First-principles data

3C-SiC (space group F-43m), Pb on Si's site, neutral, 1e20 defects/cm³; PBEsol (partly with r2SCAN force constants) + T-matrix and Boltzmann transport (remark: the same calculation in r2SCAN missed its lab check; from a small supercell, whose images affect the defect strongly); mean phonon-defect scattering rate at 2 THz (mass perturbation only): 5.6 ns⁻¹; mean phonon-defect scattering rate at 3 THz (mass perturbation only): 100 ns⁻¹; mean phonon-defect scattering rate at 4 THz (mass perturbation only): 810 ns⁻¹; mean phonon-defect scattering rate at 6 THz (mass perturbation only): 100 ns⁻¹; mean phonon-defect scattering rate at 8 THz (mass perturbation only): 63 ns⁻¹; mean phonon-defect scattering rate at 12 THz (mass perturbation only): 69 ns⁻¹